[r2SCAN+rVV10] slab model of the orthorhombic Pca21 HfO2 (001) surface (free-standing, 6 cation layers), polar axis c, 1×2 cell, with 2 × (OH⁻ added on the positive face and H⁺ added on the negative face), doped with 1 Be for Hf and 1 O vacancy per 52 Å² cell, dopants in the outermost cation layer at the polarization's negative face (remark: not checked against measurements; includes a lasting rearrangement of the host): solution energy (taking up wurtzite BeO and giving off monoclinic HfO2) = 0.092 eV per Be